Compound, Symmetry, System, Method, Result
Li2ZnSi3, Cm, "As_Si defect (next to 3 Li and 4 Si), 1 of 12 replaced", DFT (PBE), energy of substitution 0.1 eV
Ta3NbC4, Pmmm, "neutral C vacancy (site 2 of 3), 32-atom cell", DFT (PBEsol), "avg. 1NN radial relaxation around the defect (+ outward, − inward) 0.075 angstrom; largest displacement of a host atom 0.082 angstrom"
FeRh2Sb(100) surface, I4/mmm, 6.1 Å thick layer, DFT (PBE), surface energy σ 1.5 J/m²
Ga3Al2P5, Cm, "neutral Al_Ga defect (site 1 of 3), 30-atom supercell, elemental reference states", DFT (PBEsol), defect formation energy -0.3 eV
ZnS, P42/mnm, "neutral v_Zn defect, S-rich case, periodic cell with 32 atoms", PET-OMat-S+D3(BJ) (machine-learned potential), defect formation energy 2.5 eV
GaSb, -, "(110)-oriented film, ca. 9 Å thick, outermost antimony exchanged for nitrogen", DFT (r2SCAN), density of electronic states g(E) within roughly 0.2 eV on either side of the Fermi level 0.507 states/eV per atom
GeSi7, R3m, -, DFT (LDA), lattice parameter a 3.847 angstrom; lattice parameter c 37.60 angstrom
TiPtSi2, Pmn21, "(010) surface, 11.2 Å film", WC, density of electronic states g(E) within roughly 0.2 eV on either side of the Fermi level 0.755 states/eV per atom
stannite Cu2ZnGeSe4, I-42m, "Mn substituting for Cu, 1 in 8", DFT (PBEsol), "lattice parameter a 5.599 angstrom; lattice parameter c 11.13 angstrom; ⟨dNN⟩ (dopant site, 4-fold coordination) 2.454 angstrom; relative change in volume per atom 1.618 %"
SnSiGe2, P-4m2, "neutral Si_i defect, periodic cell with 32 atoms", DFT (PBEsol), calculated highest occupied to lowest unoccupied eigenvalue gap 0.000 eV
CoP2(001) surface, P21/c, 10.2 Å thick layer, r2SCAN0, E_vac − EF 5.2 eV
HfZrTiN3, Imm2, "neutral v_N defect (site 3 of 3), periodic cell with 30 atoms", DFT (PBEsol), "avg. 1NN radial relaxation around the defect (+ outward, − inward) 0.067 angstrom; largest displacement of a host atom 0.110 angstrom"